Calculated properties

| Compound | Functional | Self-trapping energy [eV] | Hopping barrier [eV] | Optical depth [eV] |
|---|---|---|---|---|
| a hole in MgO at strains of +0.5% and −2% | PBEsol+U | 0.239 | 0.391 | 1.81 |